orthorhombic SnWO5 (Pmn2_1) was studied in r²SCAN, where its ΔEf equals -1.96 eV/atom.

Within MACE-MPA-0 (machine-learned potential), LaTiPt2 (Fm-3m) (remark: not the ground state) is found to have a ΔEf of -0.67 eV/atom.

Within revPBE, rhombohedral Na2NbPO6 (R32) is found to have a ΔEf of -1.89 eV/atom.

Pb4SnS2Te3 (C2/m) was studied in r²SCAN (remark: doubtful: it includes the strain energy of another functional's geometry), where its ΔEf equals -0.48 eV/atom.

Within PET-OMat-S (machine-learned potential), rhombohedral InBPAs (R3m) is found to have a ΔEf of 0.12 eV/atom.

Within r²SCAN, rhombohedral K4PbCTe (R3m) (remark: doubtful: it includes the strain energy of another functional's geometry) is found to have a ΔEf of -0.05 eV/atom.

Within PET-OMat-S (machine-learned potential), orthorhombic Pd3Nb2S8 (Pbam) is found to have a ΔEf of -0.70 eV/atom.

monoclinic Mn2ZnS3 (C2/m) (C2/m atomic arrangement) was studied in r²SCAN (remark: not the ground state; doubtful: it includes the strain energy of another functional's geometry), where its ΔEf equals -0.89 eV/atom.

Within DFT-LDA, cubic Pt3Si7 (Im-3m) is found to have a ΔEf of -0.26 eV/atom.

Within vdW-DF-cx, rhombohedral Al2NP (R3m) is found to have a ΔEf of -0.78 eV/atom.

hexagonal WMoS2Se2 (P-6m2) was studied in r²SCAN (remark: doubtful: it includes the strain energy of another functional's geometry), where its ΔEf equals -0.83 eV/atom.

Within GGA-PBEsol, monoclinic PbZrTa2Se8 (Cm) is found to have a ΔEf of -0.61 eV/atom.

orthorhombic TiTaSi (Pnma) was studied in GGA-PBEsol, where its ΔEf equals -0.63 eV/atom.

trigonal GeYGa3Te7 (P3m1) was studied in DFT-LDA (remark: doubtful: it includes the strain energy of another functional's geometry), where its ΔEf equals -0.40 eV/atom.

rhombohedral SrSc2TiO6 (R32) was studied in r²SCAN, where its ΔEf equals -3.36 eV/atom.

Within SevenNet-0 (machine-learned potential), monoclinic AlBN2 (C2/m) (remark: doubtful: it includes the strain energy of another functional's geometry) is found to have a ΔEf of -0.89 eV/atom.